Simulation summary

crystal	symmetry	system	method	remark	result
transfer of one hydrogen atom from HCOOH* to the surface, leaving HCOO*, on Ru(0001) initially covered with 1.9 Cp rings/nm²	-	supercell area of 1.59 nm²	harmonic transition-state theory on r²SCAN+rVV10//rev-vdW-DF2	the same calculation in rev-vdW-DF2 missed its lab check on clean surfaces' barriers; any barrier to entering the layer is left out	log10 of the reaction probability per collision from the gas (300 °C, if the layer doesn't block it) 0.0
Mo–(CH₃)₃CN bond cleavage in Mo((CH₃)₃CN)(N(CH₃)₂)2*, giving Mo(N(CH₃)₂)2* and (CH₃)₃CN*, on Si-terminated Mo₅Si₃ (110)	-	-	r²SCAN+rVV10//rev-vdW-DF2	this method puts whole depositions too far uphill	reaction energy (each species adsorbed separately) -0.93 eV
orthorhombic SBT	Cmc2₁	Ce at the Sr position	HSE	-	distance from the Ce atom to its nearest neighbour, O (charge +2) 2.20 Å; displacement of the Ce atom from the lattice site (charge +2) 0.13 Å; distance from the Ce atom to its nearest neighbour, O (charge +1) 2.41 Å; displacement of the Ce atom from the lattice site (charge +1) 0.03 Å
undercoordinated As with two Ga neighbours and one As neighbour near the Al₂O₃/GaAs(001) interface with an As-terminated GaAs	-	1.6 Å into the GaAs from interface 2, the lower As-terminated (001) face of GaAs against Al2O3, total charge 0, reaction: As-H + HF → As-F + H2	HISS	one path at one site in one model; an end point may not be fully relaxed; not checked against measurements	reaction energy from separated reactants to separated products -0.04 eV
an O vacancy near the interface of monoclinic ZrO2(001) on amorphous SiO2	-	1.9 Å into the amorphous SiO2 from interface 2, at a site bonded to 2 Si	TASK	one site in one model; not converged with the cell's size; the same calculation in HSE06 missed its lab check	transition level above valence band of monoclinic ZrO2 (+2/0) 1.99 eV
monoclinic HfO₂ (1̄11) surface after fluorination (18.3 × 10¹⁴ F atoms/cm²)	-	surface Hf atom (bonded to 5 F and 3 O, and to N of the adsorbate; 1.6 Å below the adsorbate-free surface's top heavy atom) beside intact adsorbed N2H4, coverage 0.76 × 10¹⁴ cm⁻²	PBEsol ΔSCF on r²SCAN+rVV10 geometries	its lab check passed, but had no case like this; the surface is metastable, as it has a lower form; a bond of the surface opens; less sure for a transition metal in a compound	core-level Hf 4f7/2 binding-energy shift (relative to the substrate's own line) 0.97 eV
the aqueous cleavage of the Si-N bond of Si(NHSiH3)2(NH2)-NH2 (a cluster model of silicon nitride) by H3PO4	-	3 further explicit waters, etchant at 1 mol/L, associative path	LC-ωPBE-D3(BJ)/SMD//B3LYP-D4	this method missed its lab check; no saddle was found, so a constrained structure stands in for it	Gibbs energy of the first transition state relative to the separated reactants (Si-O forms, 25 °C) 9.5 kJ/mol
wurtzite-phase Al₀.₆₇Sc₀.₃₃N (0001) layer between two grounded Ir-terminated IrAl (001) contacts	-	8 cation planes thick, ordered alloy with zigzag chains of the rarer cation, CsCl-type IrAl strained to fit the film, abrupt single-domain model, polarized from bottom to top, with one N moved from the film's outermost layer into the electrode at the top interface, one per 83 Å², neutral cell	LDA on r²SCAN+rVV10 geometries	not checked against measurements; the electrode is strained by up to 5.7%	energy to move that N into the electrode 3.99 eV
hydroxylated monoclinic ZrO2(-111), with 2.3 terminal OH, 2.3 bridging OH and 2.3 H2O per nm²	-	reaction O-H* + Ti(OiPr)4 → O-Ti(OiPr)3* + iPrOH (first ligand exchange), 1.33 nm² cell	r²SCAN+rVV10	this method missed its lab check on barriers	activation barrier (from the adsorbed state) 0.77 eV; transition-state energy (relative to the separated reactants) -1.88 eV; reverse barrier (from the adsorbed products) 0.08 eV
cobalt metal	Fm3̄m	S trapped at a vacancy, ferromagnetic state, S–Co coordination number 12	RPBE	not checked against measurements	binding energy of interstitial S to the vacancy (positive if they attract, without zero-point energy) 2.64 eV
splitting of H₂* into 2 H* on Si-terminated tetragonal WSi₂(112) with N precoverage of 9.6 per nm²	-	supercell area of 1.24 nm²	optB88-vdW//rev-vdW-DF2	the same calculation in rev-vdW-DF2 missed its lab check on clean surfaces' barriers; the layer has a lower arrangement that the search missed; the surface itself rearranges; counts from the reactant's rearranged layer; the top may be too high, as its layer is in a higher form than the reactant's; may include a further rebuilding of the surface	energy of the transition state relative to the gas-phase reactant 1.32 eV; energy of the transition state less that on the clean surface, both relative to the gas 0.68 eV
Σ5 (210)[001] symmetric tilt coincidence-site-lattice boundary in CsCl-type RuAl with Mn occupying the Al site	-	1 solute atom per 1.19 nm²	RPBE	not checked against measurements	segregation energy from a substitutional site in bulk RuAl (negative if bound) (most stable site) -0.01 eV